Simulation summary

We ran PBEsol ΔSCF on r2SCAN geometries on a Ti atom (bonded to 1 H at 1.92 Å and 5 N at 2.01 to 2.14 Å; bonded to the added H; in the electrode's outer plane) at H on O's site (1.8 Å into the monoclinic HfO2(010) from the electrode's outer plane) in a stack of monoclinic HfO2(010) sandwiched between TiN(001) electrodes (remark: atoms' shifts narrowly missed their lab check; one small model of the interface; the stack has a lower, rebuilt form) and found that its binding energy of the titanium 2p3/2 core level from the Fermi energy, calibrated using one experimental line is 455.30 eV, its shift in the titanium 2p binding energy from its average in the interior of the electrode in the structure without the defect is -0.22 eV, its initial-state term of the Ti 2p XPS chemical shift, measured from the mean peak position within the electrode of the model without the defect is -0.30 eV and its final-state shift ΔE_final(Ti 2p) from the defect-free electrode-interior average is 0.08 eV. We ran RPBE ΔSCF on r2SCAN+rVV10 geometries on a surface Ti atom (bonded to 5 N, and to C of the adsorbate; 0.1 Å below the adsorbate-free surface's top heavy atom; one of 2 alike) beside intact adsorbed benzaldehyde on pristine TiN(100) (coverage 0.86 per nm²) (remark: its lab check passed, but had no case like this; its calibration, in a metal, may not carry over) and found that its binding energy Eb of the titanium 2p3/2 level with respect to the Fermi energy after calibration to one experimental line is 454.87 eV. We ran r2SCAN ΔSCF on r2SCAN+rVV10 geometries on a surface Ti atom (bonded to H and 7 Si, and to C and Al of the adsorbate; 0.1 Å above the adsorbate-free surface's top heavy atom) beside reacted AlMe2Cl (inserted into a surface bond) on TiSi2(001) (Strukturbericht C54, clean surface) (coverage 0.64 per nm²) (remark: its lab check passed, but had no case like this; the thin slab distorts; the surface is metastable, as it has a lower form; its calibration, in a metal, may not carry over; other products may be lower) and found that its binding energy Eb of the titanium 2p3/2 level with respect to the Fermi energy after calibration to one experimental line is 453.95 eV. We ran HSE06 ΔSCF on r2SCAN+rVV10 geometries on a Ti atom (bonded to 4 O, and to O of the surface) of intact adsorbed Ti(OMe)4 on a-Al2O3 functionalized with OH at 7.2 groups/nm² (coverage 0.90 per nm²) (remark: its lab check passed, but had no case like this; one small patch, and a learned potential made the glass; the surface is metastable, as it has a lower form; its calibration, in a metal, may not carry over; less sure, as electrons probably drifted into a level that the hole pulls down; less sure for a transition metal in a compound) and found that its titanium 2p3/2 ionisation energy referred to the adsorbate-free surface's vacuum level after calibration against a single measured line is 463.24 eV. We ran r2SCAN ΔSCF on r2SCAN+rVV10 geometries on a Ti atom (in C9H21O3Ti; bonded to 3 O, and to 2 O of the surface) of the adsorbed product of the step O-H* + Ti(OiPr)4 → O-Ti(OiPr)3* + iPrOH on hydroxylated anatase TiO2(001), with 4.7 terminal OH per nm² (coverage 0.78 per nm²) (remark: its lab check passed, but had no case like this; the real surface's full reconstruction is left out; its calibration, in a metal, may not carry over; the product may have lower forms; less sure for a transition metal in a compound) and found that its titanium 2p3/2 ionisation energy referred to the adsorbate-free surface's vacuum level after calibration against a single measured line is 462.52 eV.